DFT results

Cd4Te3Se (Pmm2) / HSE06 / computed energy band gap 1.39 eV
O10Sn3Ti2 (No. 35) / r2SCAN / computed energy band gap 2.32 eV